Calculated properties

Formula & Case & Functional & Remark & Result \\
\hline
p(2×1)-O/Mo(110) (0.5 ML, threefold hollow) & C atom (bonded to 2 H, N and C; one of 4 alike) of intact adsorbed Hf(NEtMe)4, θ = 0.55 nm⁻² & r2SCAN+rVV10 & at best metastable, as a reacted form is lower & bond length C-H 1.09 Å; bond length C-N 1.49 Å; bond length C-C 1.53 Å; height above the adsorbate-free surface's top heavy atom 2.0 Å \\
bare, unpassivated (10-10) AlN & C atom (bonded to H and 2 C, and to N of the surface) of intact adsorbed Ru(EtCp)2, θ = 0.59 nm⁻² & r2SCAN+rVV10 & partly dissociated, with a bond stretched by over 18% & bond length C-H 1.20 Å; bond length C-C 1.51 Å; bond length C-N (to the surface) 1.47 Å; height above the adsorbate-free surface's top heavy atom 1.4 Å \\
clean Cu(111) & C atom (in C6H18N3Sn; bonded to 3 H and N; one of 6 alike) of reacted Sn(NMe2)4 (split into C6H18N3Sn (on Cu) and C2H6N (on Cu)), θ = 0.67 nm⁻² & r2SCAN+rVV10 & other products may be lower & bond length C-H 1.10 Å; bond length C-N 1.44 Å; height above the adsorbate-free surface's top heavy atom 3.3 Å \\
(111) face of silicon whose topmost atoms each carry a single hydrogen atom & C atom (in CH3; bonded to 3 H, and to Si of the surface) of reacted CH2 (turned into CH3 (with H from the slab, on Si)), θ = 0.87 nm⁻² & r2SCAN+rVV10 & other products may be lower & bond length C-H 1.09 Å; bond length C-Si (to the surface) 1.89 Å; height above the adsorbate-free surface's top heavy atom 1.9 Å \\
hydroxylated monoclinic ZrO2(-111) surface (4.5 bridging OH/nm²) & C atom (bonded to 3 H and In; 3.5 Å above the adsorbate-free surface's top heavy atom) of intact adsorbed InMe3, θ = 0.75 nm⁻² & r2SCAN+rVV10 & a bond of the surface opens & bond length C-H 1.09 Å; bond length C-In 2.18 Å \\
fluorinated monoclinic HfO2(001) surface with 7.6 bridging F atoms per nm² & C atom (bonded to 3 H and C) of intact adsorbed EtOH, θ = 0.95 nm⁻² & r2SCAN+rVV10 & one of several forms of this termination; the surface is metastable, as it has a lower form & bond length C-H 1.09 Å; bond length C-C 1.51 Å; height above the adsorbate-free surface's top heavy atom 3.0 Å \\
clean Ti(0001) & C atom (in C5H7O; bonded to H and 2 C, and to Ti of the surface) of reacted acetylacetone (enol) (split into C5H7O (on Ti), O (on Ti) and H (on Ti)), θ = 0.84 nm⁻² & r2SCAN+rVV10 & other products may be lower & bond length C-H 1.09 Å; shortest bond length C-C 1.40 Å; longest bond length C-C 1.45 Å; bond length C-Ti (to the surface) 2.29 Å; height above the adsorbate-free surface's top heavy atom 2.3 Å \\
bare, unpassivated (10-10) GaN & C atom (in C3H7O; bonded to H, O and 2 C) of reacted iPrOH (split into C3H7O (on Ga) and H (on N)), θ = 1.01 nm⁻² & r2SCAN+rVV10 & other products may be lower & bond length C-H 1.10 Å; bond length C-O 1.42 Å; shortest bond length C-C 1.52 Å; longest bond length C-C 1.53 Å; height above the adsorbate-free surface's top heavy atom 2.6 Å \\
bare, unpassivated (111) Cu2O & C atom (in C13H17HfO; bonded to H, 2 C and Hf; one of 8 alike) of reacted Hf(MeCp)2Me(OMe) (split into C13H17HfO (on O) and CH3 (on Cu)), θ = 0.81 nm⁻² & r2SCAN+rVV10 & another termination may be more stable; the surface is metastable, as it has a lower form; includes a rearrangement of the slab; other products may be lower & bond length C-H 1.08 Å; shortest bond length C-C 1.41 Å; longest bond length C-C 1.42 Å; bond length C-Hf 2.53 Å; height above the adsorbate-free surface's top heavy atom 2.4 Å \\
clean diamond(100) in the symmetric-dimer (2×1) structure & surface C atom (bonded to H and 3 C; 0.1 Å above the adsorbate-free surface's top heavy atom) beside reacted H2O (split into OH (on C) and H (on C)), θ = 0.99 nm⁻² & r2SCAN+rVV10 & other products may be lower & bond length C-H 1.09 Å; shortest bond length C-C 1.53 Å; longest bond length C-C 1.61 Å \\
α-cristobalite SiO2(101) surface with 4.9 single silanol groups per nm² & C atom (in C4H10GaO3; bonded to 2 H, O and C) of the adsorbed product of the step O-GaEt2* + O3 → O-GaEt(OOOEt)* (earlier: GaEt3 binds at O-H and loses Et as C2H6), θ = 0.61 nm⁻² & r2SCAN+rVV10 & the product may have lower forms & bond length C-H 1.09 Å; bond length C-O 1.43 Å; bond length C-C 1.51 Å; height above the adsorbate-free surface's top heavy atom 1.1 Å \\
bare Ir(111) & C atom (bonded to 3 H and C; one of 6 alike) of intact adsorbed W(NtBu)2(NMe2)2, coverage 0.63 per nm² & r2SCAN+rVV10 & - & bond length C-H 1.09 Å; bond length C-C 1.53 Å; height above the adsorbate-free surface's top heavy atom 5.0 Å \\